Computed values

## GeSi₈C₉ (space group I4̄m2)
r2SCAN+rVV10 results
magnetic moment per atom: 0.0 Bohr magnetons per atom

## Ni-Pt compound Ni₃Pt₅ (space group P1̄)
r²SCAN results
remark: the magnetic order is undecided
magnetic moment per atom: 0.0 Bohr magnetons per atom

## barium hafnium sulfide (Ba₁₆Hf₈S₃₅) (space group C2)
r2SCAN+rVV10 results
magnetic moment per atom: 0.0 Bohr magnetons per atom

## BaCd4Al12TeSe8S12 (space group Fmm2)
r2SCAN+rVV10 results
magnetic moment per atom: 0.0 Bohr magnetons per atom

## Si₃O₃N₂ (space group Cc)
r²SCAN results
magnetic moment per atom: 0.0 Bohr magnetons per atom

## Rh-Al-Pb compound Rh₂AlPb (space group P4/mmm)
r²SCAN results
magnetic moment per atom: 0.0 Bohr magnetons per atom

## magnesium zirconium bromide (MgZrBr₃) (space group C2/m)
r²SCAN results
magnetic moment per atom: 0.0 Bohr magnetons per atom

## diboron trioxide (space group Cmcm)
r²SCAN results
magnetic moment per atom: 0.0 Bohr magnetons per atom

## Ba-Ru-Zn compound BaRu₂Zn₉ (space group I4₁/amd)
r2SCANh results
magnetic moment per atom: 0.0 Bohr magnetons per atom

## barium zinc oxide (BaZn₃O₄) (space group P3₁21)
r2SCAN+rVV10 results
magnetic moment per atom: 0.0 Bohr magnetons per atom

## AgAl2PSeS (space group C2)
HSE results
magnetic moment per atom: 0.0 Bohr magnetons per atom

## Mn-Rh-Al compound MnRhAl₂ (space group I4/mmm)
r²SCAN results
magnetic moment per atom: 0.0 Bohr magnetons per atom